| Crystal | Functional | Remark | Calculated bandgap of the bottom layer [eV] | Calculated bandgap of the top layer [eV] |
|---|---|---|---|---|
| PtS2/MoO3 van der Waals heterostructure | HSE06 with r2SCAN's spin-orbit shift | unreliable, as it has next to no gap | 3.037 | 2.621 |
| HfSeS/WSeS van der Waals heterostructure | HSE06 with r2SCAN's spin-orbit shift | - | 1.904 | 1.411 |